Computed values

## gallium arsenide (GaAs), Ga-site Mn, charge -1, spin 5/2, about Td symmetry, nucleus: As with 4 Ga at 2.44 to 2.45 Å, 6.2 Å from the atom with the most spin, mean of 12 alike
DFT-HSE06 results
arsenic-75 quadrupolar coupling constant CQ: -10.3 MHz
quadrupolar asymmetry parameter ηQ: 0.15
∫(ρ↑ − ρ↓) dV over the atom's Voronoi cell: 0.006 electrons
l = 0 projected spin population in the atom's PAW sphere: 0.001 electrons
p-projected spin magnetization within the atom's PAW sphere: 0.003 electrons